Task: estimate the rev-vdW-DF2 result for Ni(acac)2 adsorbed on Ni/Si-terminated NiSi(111) precovered with 7.8 Ni per nm² (1.54 nm² cell, acac: acetylacetonate).
Answer: longest C-O bond length in the adsorbate 1.36 angstrom